Task: estimate the N12 result for K4CuP2 (R-3m).
Answer: mean density of states in a window of roughly ±0.4 eV centred on E<sub>F</sub> 0.556 states/eV per atom, spin polarisation of the electronic states near the Fermi level -26.54 % and max. atomic spin moment m<sub>s</sub> 0.163 μB

Q: What does DFT-r2SCAN give for Ir<sub>5</sub>Zr (P2/m)?
A: The mean density of states in a window of roughly ±0.4 eV centred on E<sub>F</sub> is 0.794 states/eV per atom, the G<sub>VRH</sub> is 175.6 GPa, the isotropic Young's modulus in the Voigt–Reuss–Hill (VRH) scheme is 442.9 GPa, the Poisson's ratio ν<sub>H</sub> in the Hill approximation is 0.261, the isotropic aggregate V<sub>P</sub> is 5.309 km s⁻¹ and the isotropic aggregate V<sub>S</sub> is 3.019 km s⁻¹.

Task: estimate the OFR2 result for Y substituting for Ca in Ca6VO8 (Fm-3m) (1 in 12) (remark: doubtful: the average over energy may be far from the value at the Fermi level itself, and can even change the other way).
Answer: mean density of states in a window of roughly ±0.4 eV centred on E<sub>F</sub> 0.167 states/eV per atom

Task: estimate the MS0 result for Pb substituting for Ga (site 2 of 2) in Ag12Ga3Sn (P4/mmm) (1 in 6).
Answer: mean density of states in a window of roughly ±0.4 eV centred on E<sub>F</sub> 0.301 states/eV per atom